Computed values

Ti2GeN in P6_3/mmc by PBEsol → net magnetic moment μ 0.0 μ_B/atom
V3Ru3Si2 in R32 by r2SCAN+rVV10 → ΔEf -0.5 eV/atom